Simulation summary

Ti4WGe3(101) surface [No. 140], 11.3 Å thick
functional: HSE12s
calculated bandgap: 0.0 eV

ordered Mg0.5Zn0.5O [No. 156], Mg-site In (site 2 of 3), site fraction 1/9
functional: r²SCAN
substitution energy: 4.0 eV

Ta3Nb2TiC6 [P1], neutral Ta vacancy (site 3 of 3), 24-atom cell, from the pure elements
functional: GGA-PBEsol
remark: doubtful: it relaxed to a cell whose proportions differ from the given one's by over 8%
formation energy: 5.9 eV

Mg4Zn4S7Se [No. 6]
functional: r²SCAN
lattice constant a: 6.816 Å
b-axis length: 3.929 Å
cell parameter along the c axis: 12.85 Å

HfIrAl2 [No. 63]
functional: GGA-PBEsol
mean density of states in a window of roughly ±0.4 eV centred on EF: 0.475 states/eV per atom

InAl2As3 [Pmn21], (010) surface, 12.4 Å film
functional: HSE
ionization potential (IP): 5.5 eV

CaCoGa4 [No. 51], neutral missing Co atom, supercell of 24 atoms
functional: LDA
mean density of states in a window of roughly ±0.4 eV centred on EF: 0.347 states/eV per atom

Ca4MgAg [No. 123], Ag-site Li, site fraction 1/4
functional: LDA
mean density of states in a window of roughly ±0.4 eV centred on EF: 0.954 states/eV per atom

Sc3Zr2Co2, (001) film, around 15 Å in thickness, indices relative to the ordered structure's axes
functional: GGA-PBEsol
workfunction: 2.8 eV

Cd2HgZn2S5 [No. 8], neutral missing Zn atom (site 2 of 2), supercell of 30 atoms
functional: HSE
remark: doubtful: the moment doesn't fit the electron count, so bands are partly filled on this k-mesh
calculated largest eigenvalue gap in the neighborhood of the Fermi level: 1.952 eV
calculated energy gap between occupied and unoccupied states: 0.000 eV
total magnetic moment per cell: 0.500 μB
highest spin moment of any atom: 0.152 μB

TiP2S6 [No. 146], sheet, number of layers: 2
functional: LDA
calculated bandgap: 1.3 eV

AlGa2Si3P3 [No. 8]
functional: HSE
calculated bandgap: 1.7 eV